Calculated properties

At the DFT-PBEsol level, CoNi5 (C2/m) (+2% biaxial strain in the (001) plane) shows a magnetic moment of 0.8 μB per atom.
According to DFT (LDA), Cl6CsNaRbY (F-43m, #216) (-2.4% equibiaxial strain in (001)) has a calculated smallest direct gap of 4.861 eV.
According to DFT-PBEsol, Au2InSb (P-1, #2) has a density of states within about 0.4 eV of the Fermi level of 0.407 states/eV per atom and an energy relative to the Pm order of 2.608 meV/atom.
According to DFT-r2SCAN, NaAg2AlCl6 (R3) (+1.6% biaxial strain in the (10-10) plane) has a hole mass (harmonic mean over directions) of 4.212 m_e, an energy relative to the unstrained cell of 1.189 meV/atom and a mean in-plane stress, positive in tension of 0.653 GPa.
According to TASK, In4NAs2Sb (R3m) (-3% uniaxial strain along [0001], other dimensions held) has a density of states within about 0.2 eV of the Fermi level of 0.093 states/eV per atom.
At the DFT-r2SCAN level, Co3MnSc2 (P-3m1, #164) shows a density of 6.355 g/cm³, a mean distance to the nearest neighbour of 2.560 Å, a lattice constant a of 4.291 Å, a lattice constant c of 5.270 Å and a mean distance from the Co site to its first shell of neighbours of 2.763 Å.
According to DFT-PBEsol, Al12CoPt3 (P4/mmm, #123) (-0.75% equibiaxial strain in (001)) has a density of states within about 0.4 eV of the Fermi level of 0.403 states/eV per atom, an energy relative to the unstrained cell of 1.537 meV/atom and a mean in-plane stress, positive in tension of -2.232 GPa.
According to r2SCAN+rVV10, wolframite-type MgO4W (+1% equibiaxial strain in (001)) has an electron effective mass of 2.11 electron masses.
At the DFT (LDA) level, Al2Pt5Zn (Cmmm, #65) shows a calculated band gap of 0.0 eV.
According to SevenNet-l3i5 (machine-learned potential), ordered CdSn0.5Ge0.5As2 (I-42m, #121) has a formation energy of -0.1 eV per atom.
According to HSE12, CdO3Sr2 (I4/mmm, #139) has a calculated smallest direct gap of 3.579 eV.
At the DFT-HSE06 level, Ga2Hf5Ir (I4/mmm, #139) (remark: without LO-TO splitting) shows a highest zone-center phonon of 204 cm⁻¹.